Computed values

orthorhombic La2TiO5, oxygen-site vacancy (VO), Wyckoff position 4c at (0.26, 0.25, 0.38), growth conditions giving the defect its lowest formation energy
functional: r2SCAN with HSE06 band edges
remark: further charges may be stable
E_form at the VBM (q = +2): -7.50 eV
E_form at the VBM (q = +1): -3.46 eV
E_form at the VBM (q = 0): 0.59 eV

β-mercury sulfide, substitutional chlorine on the sulfur site (ClS), in the growth regime where the defect forms most readily
functional: r2SCAN+rVV10 with HSE06 band edges
E_form at the VBM (q = +1): -0.44 eV
E_form at the VBM (q = 0): -0.05 eV

orthorhombic Ba2BiInSe5 (Cmc21), substitutional tin on the indium site (SnIn), in the growth regime where the defect forms most readily
functional: r2SCAN+rVV10 with HSE06 band edges
E_form at the VBM (q = +1): -1.01 eV
E_form at the VBM (q = -1): 1.70 eV

orthorhombic Ga3Al2P3S3 (Pmm2), substitutional silicon on the aluminum site (SiAl), in the growth regime where the defect forms most readily
functional: r2SCAN with HSE06 band edges
E_form at the VBM (q = +1): -0.80 eV
E_form at the VBM (q = -1): 3.61 eV

tetragonal MgCdSn2As4 (I-4), substitutional carbon on the arsenic site (CAs), in the growth regime where the defect forms most readily
functional: r2SCAN+rVV10 with HSE06 band edges
E_form at the VBM (q = 0): 3.29 eV
E_form at the VBM (q = -1): 3.31 eV

KLaS2 (R-3m), La vacancy, in the growth that favours it most
functional: r2SCAN+rVV10 with HSE06 band edges
remark: further charges may be stable
E_form at the VBM (q = +3): 0.63 eV
E_form at the VBM (q = +2): 1.41 eV
E_form at the VBM (q = +1): 2.00 eV
E_form at the VBM (q = 0): 3.64 eV
E_form at the VBM (q = -1): 4.80 eV
E_form at the VBM (q = -2): 6.13 eV

orthorhombic Ge2ON2 (Cmc21), antisite oxygen on the nitrogen sublattice (ON), equilibrated with the crystal's decomposition phases
functional: r2SCAN with HSE06 band edges
E_form at the VBM (q = +1): -1.77 eV
E_form at the VBM (q = -1): 5.84 eV

tetragonal MgCdZn2Se4 (I-42m), substitutional aluminum on the zinc site (AlZn), in the growth regime where the defect forms most readily
functional: r2SCAN+rVV10 with HSE06 band edges
E_form at the VBM (q = +1): -1.56 eV
E_form at the VBM (q = 0): 0.84 eV